Computed values

HSE06+D3(BJ) predicts that Hf3Te2 [I4/mmm] (-1.2% biaxial strain in the (001) plane) has a cell volume per atom of 22 A^3/atom.